Computed values

Formula & System & Theory & Remark & Result \\
\hline
amorphous HfO$_{2}$ surface with an OH density of 6.7 nm⁻² & reaction O-H* + Hf(NMe2)4 → O-Hf(NMe2)3* + HNMe2 (Hf(NMe2)4 = tetrakis(dimethylamido)hafnium) at a full inhibitor layer of hexamethyldisilazane (bound by SiMe3(NHSiMe3) + H* → SiC3H9* + SiC3H11N; 2.5 per nm²), less one molecule per cell,, 1.19 nm² cell, gas at 10 Pa & transition-state theory on HSE06-D3(BJ)//r2SCAN+rVV10 & not checked against measurements; from a constrained structure, not a true saddle; one patch of a glass that a learned potential made; the top may be a constrained point on the way into the layer; with estimated vibrations & activation energy of the reaction from the adsorbed state, from the local Arrhenius slope at 250 °C 0.20 eV; log k (base 10, k in s⁻¹) for the surface reaction from the adsorbed state at 250 °C 10.2; decadic logarithm of the reaction probability per incident molecule at 250 °C 0.0 \\
amorphous SiO$_{2}$ surface with an OH density of 4.1 nm⁻² & reaction Ru(tmm)(CO)3 → Ru(tmm)(CO)2* + CO (Ru(tmm)(CO)3 = tricarbonyl(trimethylenemethane)ruthenium) at a full inhibitor layer of (tert-butyl)(dimethylamino)dimethylsilane (bound by SiMe2(tBu)(NMe2) + H* → SiC6H15* + C2H7N; 2.1 per nm²), 1.45 nm² cell, gas at 10 Pa & transition-state theory on rev-vdW-DF2//r2SCAN+rVV10 & not checked against measurements; from a constrained structure, not a true saddle; one patch of a glass that a learned potential made; the slab has a lower form; with estimated vibrations & activation energy of the reaction from the adsorbed state, from the local Arrhenius slope at 250 °C 2.22 eV; log k (base 10, k in s⁻¹) for the surface reaction from the adsorbed state at 250 °C -9.4; decadic logarithm of the reaction probability per incident molecule at 250 °C -22.8 \\
pristine Ru(0001) & reaction [CHO2]* + HfCl4 → Cl* + [CHO2]HfCl3* at a full inhibitor layer of HCOOH (bound by HCOOH → CHO2* + ½ H2; 7.6 per nm²), 1.57 nm² cell, gas at 10 Pa & transition-state theory on r2SCAN+rVV10 & not checked against measurements; from a constrained structure, not a true saddle; the top may be a constrained point on the way into the layer; with estimated vibrations & activation energy of the reaction from the adsorbed state, from the local Arrhenius slope at 250 °C 0.80 eV; log10 of the first-order pre-exponential factor for reaction of the adsorbed species in s⁻¹ at 250 °C 13.1; log k (base 10, k in s⁻¹) for the surface reaction from the adsorbed state at 250 °C 5.4; log10 of the backward rate constant (s⁻¹) at 250 °C 4.6; log10 of the forward turnover frequency in s⁻¹ at 250 °C, neglecting the reverse reaction 2.5 \\
amorphous Si3N4 with 4.3 NH2 and 4.3 NH per nm² & reaction [C11H19O2]* + RuO4 → [C11H19O2]O2RuO2* at a full inhibitor layer of 2,2,6,6-tetramethyl-3,5-heptanedione (enol) (bound by Hthd + NH2* → C11H19O2* + NH3; 1.7 per nm²), less one molecule per cell,, 1.16 nm² cell, gas at 10 Pa & transition-state theory on optB88-vdW//r2SCAN+rVV10 & not checked against measurements; its edge-sharing tetrahedra may be unusually reactive; one patch of a glass that a learned potential made; the reference layer relaxed to a lower form; the slab has a lower form; with estimated vibrations & activation energy of the reaction from the adsorbed state, from the local Arrhenius slope at 250 °C 0.50 eV; log k (base 10, k in s⁻¹) for the surface reaction from the adsorbed state at 250 °C 7.2; log10 of the backward rate constant (s⁻¹) at 250 °C 4.4; log10 of the forward turnover frequency in s⁻¹ at 250 °C, neglecting the reverse reaction 3.5 \\
pristine W(110) & reaction Ru(tmm)(CO)3 → C7H5O3Ru* + H* (by C-H scission; Ru(tmm)(CO)3 = tricarbonyl(trimethylenemethane)ruthenium) at a full inhibitor layer of 3-hexyne (bound by hexyne → C6H9* + ½ H2; 3.4 per nm²), less one molecule per cell,, 1.48 nm² cell, gas at 10 Pa & transition-state theory on r2SCAN+rVV10 & not checked against measurements; with estimated vibrations & activation energy of the reaction from the adsorbed state, from the local Arrhenius slope at 250 °C 0.83 eV; log10 of the first-order pre-exponential factor for reaction of the adsorbed species in s⁻¹ at 250 °C 13.1; log k (base 10, k in s⁻¹) for the surface reaction from the adsorbed state at 250 °C 5.1; log10 of the backward rate constant (s⁻¹) at 250 °C 5.0; decadic logarithm of the reaction probability per incident molecule at 250 °C -2.8 \\
bare Cu(111) & reaction RuO4 → RuO4* (between the inhibitors) at a full inhibitor layer of 1,2,4-triazole (bound by triazole → C2H2N3* + ½ H2; 5.4 per nm²), 1.48 nm² cell, gas at 10 Pa & transition-state theory on r2SCAN+rVV10 & not checked against measurements; from a constrained structure, not a true saddle; the inhibitors move aside, over an unknown barrier; the top may be a constrained point on the way into the layer; with estimated vibrations & activation energy of the reaction from the adsorbed state, from the local Arrhenius slope at 250 °C 0.26 eV; log10 of the first-order pre-exponential factor for reaction of the adsorbed species in s⁻¹ at 250 °C 12.1; log k (base 10, k in s⁻¹) for the surface reaction from the adsorbed state at 250 °C 9.6; decadic logarithm of the reaction probability per incident molecule at 250 °C -2.3 \\
amorphous Al2O3 with 7.2 OH per nm² & reaction [C4H9O3P]H* + MoF6 → [C4H9O3P]MoF5* + HF at a full inhibitor layer of butylphosphonic acid (bound by BuPO3H2 + OH* → PC4H10O3* + H2O; 5.4 per nm²), less one molecule per cell,, 1.11 nm² cell, gas at 10 Pa & transition-state theory on HSE06-D3(BJ)//r2SCAN+rVV10 & not checked against measurements; from a constrained structure, not a true saddle; one patch of a glass that a learned potential made; the reference layer relaxed to a lower form; the slab has a lower form; with estimated vibrations & activation energy of the reaction from the adsorbed state, from the local Arrhenius slope at 400 °C 0.82 eV; log k (base 10, k in s⁻¹) for the surface reaction from the adsorbed state at 400 °C 3.7; decadic logarithm of the reaction probability per incident molecule at 400 °C -6.0 \\